Simulation summary

Formula; Space group; Case; Theory; Remark; Ionization energy [eV]
copper sulfate; No. 11; freestanding sheet, 2 layers; HISS; not the ground state; 9.9
TlAt; Fm-3m; (001) surface, 7.0 Å film; r2SCAN+rVV10+SOC; -; 4.8
RbBrF2; No. 166; (11-20)-oriented surface, 4.6 Å film; optB88-vdW; -; 6.6
Sr2PtNiO6; No. 148; (11-20)-oriented surface, 11.1 Å film; hybrid DFT (HSE06); -; 6.4
Ga2SeS; -; sheet; hybrid DFT (HSE06); -; 6.5
Ca2BiSb; R3m; (11-20) surface, 4.9 Å film; MS-B86bl; -; 3.8
Ca2PbSnO6; -; (010) film, about 12 Å thick (on the ordered crystal's own axes); hybrid DFT (HSE06); -; 7.2
GeSiO4; No. 65; (010)-oriented surface, 12.3 Å film; DFT (r2SCAN); -; 8.1
YBO2Se; Cmc21; (100) surface, 11.2 Å film; hybrid DFT (HSE06); -; 5.7
Ag2SnSe2Te; No. 36; (010)-oriented surface, 11.3 Å film; DFT (LDA); -; 5.4
Hf2ZrS4Se2; Cm; sheet, 2 layers; DFT (LDA); -; 6.1
potassium monophosphide; No. 19; (100)-oriented surface, 9.0 Å film; HISS; -; 2.7